CaNi4O8 (R-3m) by r2SCAN+rVV10 -> calculated energy of the lowest unoccupied state relative to the highest occupied state 0.079 eV
HfFeIrGa (F-43m) by r²SCAN -> calculated energy of the lowest unoccupied state relative to the highest occupied state 0.129 eV
Ga5AlAs3Sb3 (Pm) by optB86b-vdW -> calculated energy of the lowest unoccupied state relative to the highest occupied state 0.000 eV
Zn3Mo2O9 (P2_1/m), bismuth-on-molybdenum substitution (BiMo) (site 2 of 2), 1/4 substitution by GGA-PBEsol -> calculated energy of the lowest unoccupied state relative to the highest occupied state 0.000 eV
In4PAs2Sb (I-42m), titanium-on-indium substitution (TiIn), 1/16 substitution by r2SCANh -> calculated energy of the lowest unoccupied state relative to the highest occupied state 0.699 eV, total spin magnetic moment of the cell 1 μB, largest atomic spin magnetic moment 0.872 μB
chalcopyrite cadmium silicon diarsenide (I-42d), bismuth-on-cadmium substitution (BiCd), 1/8 substitution by TASK -> calculated energy of the lowest unoccupied state relative to the highest occupied state 0.000 eV
PbSnSe2 (P-1), P substituting for Se (next to 2 Pb and 4 Sn), 1 in 12 by WC -> calculated energy of the lowest unoccupied state relative to the highest occupied state 0.000 eV
Mg3MoO6 (R3), Sb substituting for Mg (site 1 of 3), 1 in 21 by DD-r2SCANH -> calculated energy of the lowest unoccupied state relative to the highest occupied state 2.694 eV, total spin magnetic moment of the cell 3 μB, largest atomic spin magnetic moment 0.573 μB
FeSi-type ruthenium monosilicide (P2_13), niobium-on-ruthenium substitution (NbRu), 1/16 substitution by HSE06 -> calculated energy of the lowest unoccupied state relative to the highest occupied state 0.000 eV
Chevrel-phase Mo3S4, boron-on-sulfur substitution (BS) (4-fold site), 1/16 substitution by r²SCAN -> calculated energy of the lowest unoccupied state relative to the highest occupied state 0.000 eV
In3Al4As5Sb2 (Cm), neutral Al-on-Sb antisite (next to 3 Al and 1 In), 42-atom cell by LDA -> calculated energy of the lowest unoccupied state relative to the highest occupied state 0.000 eV
Rb3FeO3 (C2/m), N substituting for O (5-fold site), 1 in 12 by r²SCAN -> calculated energy of the lowest unoccupied state relative to the highest occupied state 0.555 eV